DFT results

- rhombohedral CGeSi8 in No. 160: r2SCAN (remark: without LO-TO splitting) ω_max(Γ) 734 cm-1
- trigonal BeMgTe3Zn in No. 156: PET-MAD-S 1.6 (machine-learned potential) single-crystal elastic constant C44 16.39 GPa, Voigt-Reuss-Hill Poisson ratio ν_VRH 0.292, polycrystalline P-wave velocity 3.902 km s⁻¹, transverse wave speed c_T in a polycrystalline solid 2.115 km s⁻¹, elastic Debye temperature θ_D 231.1 K
- LaPtTe in P-6m2: rev-vdW-DF2 elastic Debye temperature θ_D 210.8 K
- tetragonal GaSr5 in No. 123, with the lattice vectors of Ca5Ga: HISS calculated E_gap 0.00 eV